| formula | space group | method | result |
|---|---|---|---|
| (H3O)FeMo2O8·2H2O | P1 | r²SCAN+U+rVV10 | separation of the two highest valence bands in the VBM spin channel 0.23 eV |
| BaRuV2O8 | P-3 | r2SCAN | separation of the two highest valence bands in the VBM spin channel 0.56 eV |
| Cs2Cu2NpTe4 | C2/m | r²SCAN+rVV10 | separation of the two highest valence bands in the VBM spin channel 0.00 eV |
| AcRh2O6 | P-31m | r2SCAN | separation of the two highest valence bands in the VBM spin channel 0.03 eV |
| Li2UI6 | P-31c | r²SCAN+rVV10 | separation of the two highest valence bands in the VBM spin channel 0.00 eV |
| Rb3CeBi2S6 | C2/m | r²SCAN+rVV10 | separation of the two highest valence bands in the VBM spin channel 1.64 eV; magnitude of the VBM offset between spin channels 1.66 eV |
| ZnZr2F11 | C2/c | r2SCAN | separation of the two highest valence bands in the VBM spin channel 0.00 eV; magnitude of the VBM offset between spin channels 0.01 eV |
| C6H8FeKN3O10 | P2/c | r²SCAN+U+rVV10 | separation of the two highest valence bands in the VBM spin channel 0.00 eV |